a mean-field microkinetic model on RPBE//rev-vdW-DF2 (worse than guessing on published processes) run on RuAl grown by thermal ALD on Al-terminated RuAl(100) with sequential pulses of RuO4 and then Al(CH3CH(CH2)CH3)3, doses: 10 Pa for 2 s then 100 Pa for 10 s, with 5 s purges (remark: this model missed its lab check; saturation is unsure, as dense layers rebuild the surface; no growth of RuAl, with solid Al2O3 favoured; that may be false, as this functional puts deposition too far uphill) finished: net Al gain per ALD cycle at a substrate temperature of 100 °C = 0.00 atoms/nm², net Ru gain per ALD cycle at a substrate temperature of 100 °C = 0.00 atoms/nm², net Al gain per ALD cycle at a substrate temperature of 200 °C = 0.00 atoms/nm², net Ru gain per ALD cycle at a substrate temperature of 200 °C = 0.00 atoms/nm², net Al gain per ALD cycle at a substrate temperature of 400 °C = 0.00 atoms/nm², net Ru gain per ALD cycle at a substrate temperature of 400 °C = 0.00 atoms/nm²
a mean-field microkinetic model on rev-vdW-DF2 (worse than guessing on published processes) run on thermal ALD of CuAl2 on Al-terminated θ-CuAl2(001) from Cu(dmap)2, then Al(CH3)3, doses: 10 Pa for 2 s then 100 Pa for 10 s, with 5 s purges, dmap: 1-dimethylamino-2-propoxide (remark: this model missed its lab check; the precursor already loosens a ligand as it lands; the model has no sink for the precursor's carbon, so any that stays limits growth; saturation is unsure, as dense layers rebuild the surface; no growth of CuAl2, with solid Al2O3 favoured; that may be false, as this functional puts deposition too far uphill) finished: net Al gain per ALD cycle at a substrate temperature of 100 °C = 0.00 atoms/nm², net Cu gain per ALD cycle at a substrate temperature of 100 °C = 0.00 atoms/nm²